Simulation summary

MgAlGaHfO6 (R3) by r2SCAN -> incompressibility 199 GPa
Sc2GeTe4 (Fd-3m) by r2SCAN -> hole effective mass mh* harmonically averaged over directions 0.311 mₑ, Hill-averaged shear modulus GH 8.14 GPa, aggregate Young's modulus Y (VRH) 22.96 GPa, elastic tensor component C11 53.34 GPa, elastic tensor component C12 37.20 GPa